DFT results

compound; system; method; remark; result
SiH2SiH2(ads) → 2 SiH2(ads) on PtSi(011) (Si termination, cell axes b < a < c); -; r2SCAN+rVV10//rev-vdW-DF2; not checked against measurements; reaction energy (each species adsorbed separately) 0.48 eV
clean Ru(0001) surface; "reaction [C5H6O2]H* + Hf(NMe2)4 → [C5H6O2]Hf(NMe2)3* + HNMe2 (Hf(NMe2)4 = tetrakis(dimethylamido)hafnium) at a full inhibitor layer of acetylacetone (enol) (bound by Hacac → C5H7O2* + ½ H2; 2.5 per nm²), less one molecule per cell,, cell footprint 1.57 nm²"; rev-vdW-DF2//r2SCAN+rVV10; "not checked against measurements; the separated products may be too high"; reaction energy (from the separated reactants to the separated products) -1.38 eV
fragmentation of adsorbed SiF3CH3 into CH3 and SiF3 adspecies on Si-terminated Mo3Si(110); -; r2SCAN+rVV10//rev-vdW-DF2; not checked against measurements; reaction energy (each species adsorbed separately) -0.14 eV
otherwise H-terminated Si(001)-(2×1); "reaction Si2H5* + H* → SiH2* + SiH4(g) (elimination from an adsorbed fragment; the group's SiH3 leaves with the other site's H) at neighbouring atoms of two dimers in one row (Si-Si2H5 and Si-H), cell cross-section 2.36 nm² parallel to the surface"; HSE06-D3(BJ)//r2SCAN+rVV10; not checked against measurements; "reaction energy (to the separated products) 1.34 eV; reaction energy (to the adsorbed products, before desorption) 1.01 eV; desorption energy of the gaseous product 0.33 eV"